DFT results

1. C16H8O10Sc2 in I4122: r²SCAN+rVV10 average electron effective mass 2.10 m₀
2. Ag5Cl2PS4 in Amm2: r2SCAN average electron effective mass 0.27 m₀
3. Br2ClLu in C2: r²SCAN+rVV10 average electron effective mass 0.96 m₀
4. F3NNd2 in C2/m: r2SCAN average electron effective mass 2.40 m₀
5. HfLiO4Sc in Imma: r2SCAN average electron effective mass 0.86 m₀
6. CoGeV in Pnma: HSE06 average electron effective mass 1.30 m₀
7. Br8H2KSb in P-1: r²SCAN+rVV10 average electron effective mass 1.10 m₀
8. GaH6Na3 in Cmc2_1: r2SCAN average electron effective mass 0.75 m₀
9. CrF6Pb2 in P-1: r²SCAN+U average electron effective mass 1.40 m₀
10. C14H12CdN8S2 in C2/c: r²SCAN+rVV10 average electron effective mass 6.10 m₀
11. Cl6MgSr2 in P2_1/c: r²SCAN+rVV10 average electron effective mass 0.40 m₀
12. CsI6SrTi in P1: r²SCAN+U+rVV10 average electron effective mass 7.10 m₀
13. Ba2Li2NpS5 in C2/m: r2SCAN average electron effective mass 9.10 m₀
14. C34CoO4 in R-3m: r²SCAN+rVV10 average electron effective mass 3.40 m₀
15. K3SbO3 in P213: r2SCAN average electron effective mass 2.00 m₀
16. ordered Ag2Se0.5S0.5 in I4_1md: r²SCAN+rVV10 average electron effective mass 0.24 m₀
17. C9H6N2O3 in P2_1/c: r²SCAN+rVV10 average electron effective mass 22.00 m₀
18. RbBiCl14 in P1: r²SCAN+rVV10 average electron effective mass 17.00 m₀
19. F5PuSr in C2/c: r2SCAN average electron effective mass 16.00 m₀
20. EuH2K3O10Si3 in Pnma: r2SCAN average electron effective mass 14.00 m₀
21. Na2CuHgBr6 in P1: r²SCAN+rVV10 average electron effective mass 13.00 m₀
22. Mg30FeCrO32 in Pmmm: r²SCAN+U average electron effective mass 44.00 m₀
23. ordered Cs2AgAs0.5P0.5 in Amm2: r²SCAN+rVV10 average electron effective mass 0.41 m₀
24. Rb3Au3As2 in R-3m: r²SCAN+rVV10 average electron effective mass 0.34 m₀
25. PoSe3Si2 in Cm: r²SCAN+rVV10 average electron effective mass 0.58 m₀
26. AcMgGeCl in R-3m: r²SCAN+rVV10 average electron effective mass 0.70 m₀
27. glaucochroite (CaMnO4Si): r²SCAN+U average electron effective mass 0.49 m₀
28. Na2Mn(SO4)2·4H2O in P2_1/c: r²SCAN+U average electron effective mass 0.52 m₀
29. Br8Fe2RbTl in P-1: r²SCAN+U+rVV10 average electron effective mass 9.60 m₀
30. O5RbSbSr2 in Immm: r2SCAN average electron effective mass 0.45 m₀
31. CmTeI in Pmmn: r²SCAN+rVV10 average electron effective mass 2.50 m₀
32. BaCaCoN2 in C2/m: r2SCAN average electron effective mass 1.20 m₀